Calculated properties

Crystal	Symmetry	Theory	Net moment [μB/atom]
NbV₂Ru₃	P4/mmm	r²SCAN	0.00
EuGeF₆	Fm3̄m	r²SCAN	0.88
Ca₂Ni₃RhP₄	P4̄m2	r²SCAN	0.00
Ba₂RhIr₃Sb₄	P4̄m2	r²SCAN	0.07